Calculated properties

Crystal  Space group  Case  Theory  Remark  Result
monoclinic HfO2  -  H_i-H_i complex, lowest-energy structure taken separately for each charge  HSE  the pair may not be bound; not checked against measurements  relaxation volume (charge +2, Fermi level at the valence band top) 1.9 Å³; relaxation volume (charge +2, Fermi level at the conduction band bottom) 2.0 Å³; slope of the formation energy with tensile biaxial strain in the (001) plane (charge +2, Fermi level at the valence band top) -64 meV/%; slope of the formation energy with tensile strain under uniaxial stress along [100] (charge +2, Fermi level at the valence band top) 41 meV/%
TiN  No. 225  one S atom captured by the Ti monovacancy, S adjacent to 2 N  r²SCAN  rough, from a coarse k-mesh  relaxation volume 8.8 Å³